Computed values

Calculations on Mn substituting for Ni (MnNi) in PdNiGe (P4/nmm, No. 129) (1-in-8 replacement) with r²SCAN yield a density of states within about 0.4 eV of the Fermi level of 0.313 states/eV per atom, a spin polarisation near the Fermi level of -33.36 %, a net spin moment of the cell of 2.796 μB and a largest spin moment on one atom of 3.216 μB.